Simulation summary

Compound  Space group  Theory  ρλ figure of merit along the worst transport axis [×10⁻¹⁶ Ω m²]
MgZr3  Pmmn  r2SCAN  28.0
AgIn4SnSe8  R3m  r²SCAN+rVV10  71.0